DFT results

FrCsMn2Br6 in P-6m2 was studied in PBEsol (remark: not the ground state), where its bulk modulus B_0 equals 15 GPa.